Simulation summary

Crystal	Symmetry	Case	Method	Remark	Energy of formation [eV/atom]
C6H3I2NSe3	P-1	-	r2SCAN+D3(BJ)	-	0.21
InGaAlSb3	P3m1	-	PET-MAD-S 1.6 (machine-learned potential)	-	-0.23
ordered Ba0.2Sr0.8O	C2/m	-	GGA-PBEsol	-	-2.78
Ti3Mo5	P4/mmm	-	PET-OMat-S (machine-learned potential)	-	-0.12
In2Ga2Al3Sb7	R3m	-	GGA-PBEsol	-	-0.09
CaLiGe	P63/mmc	-	GGA-PBEsol	-	-0.47
La2CoIr3B4C2	P42/mcm	-	MACE-MPA-0 (machine-learned potential)	-	-0.56
SrHOI	P63mc	-	SevenNet-0 (machine-learned potential)	-	-1.94
ordered Hf0.4Zr0.6N	I4/mmm	-	vdW-DF	doubtful: it includes the strain energy of another functional's geometry	-1.91
Ni2AuZn	P4/mmm	-	DFT-LDA	-	-0.13
CrPd5P	P4/mmm	-	r2SCAN meta-GGA	doubtful: it includes the strain energy of another functional's geometry	-0.36
ZrMo2Se8	P-3m1	-	r2SCAN+rVV10	doubtful: it includes the strain energy of another functional's geometry	-0.37
TiPt	P4/nmm	-	optB86b-vdW	doubtful: it includes the strain energy of another functional's geometry	-0.78
WIrNi2	I4/mmm	-	GGA-PBEsol	-	-0.13
Nb2V2Pt	Pm	Pm order with 55% unlike pairs	revTPSS	doubtful: it includes the strain energy of another functional's geometry	-0.16
Sn2Zn2TeSSe2	P3m1	-	r2SCAN meta-GGA	doubtful: it includes the strain energy of another functional's geometry	-0.43
MgTaPtAu	P4mm	-	GGA-PBEsol	-	-0.51
Mo3Pt2NiSi3	P3m1	-	PET-OMat-S (machine-learned potential)	-	0.04
Y2SnC	P63/mmc	-	rev-vdW-DF2	doubtful: it includes the strain energy of another functional's geometry	-0.65
CS2	P-3m1	-	DFT-LDA	-	1.20
Rh4CoNiZn6	I4/mmm	-	GGA-PBEsol	-	-0.28
Y2CoTiO6	R-3	-	vdW-DF-cx	doubtful: it includes the strain energy of another functional's geometry	-2.99
Mg3Hg4STe6	R3m	-	MACE-MPA-0 (machine-learned potential)	-	-0.50
Pd2CuSn4	R-3m	-	r2SCAN meta-GGA	-	-0.27